Computed values

## Ag$_{3}$Te$_{4}$Ti (P$\bar{4}$3m)
GGA-PBEsol results
isotropic Poisson ratio (VRH): 0.395
polycrystalline P-wave velocity: 1.855 km s⁻¹
isotropic aggregate V$_{S}$: 0.773 km s⁻¹
Debye temperature from elastic wave velocities: 82.90 K

## CdIn$_{4}$O$_{8}$Zn (F$\bar{4}$3m)
GGA-PBEsol results
isotropic Poisson ratio (VRH): 0.343
polycrystalline P-wave velocity: 5.571 km s⁻¹
isotropic aggregate V$_{S}$: 2.723 km s⁻¹
Debye temperature from elastic wave velocities: 384.4 K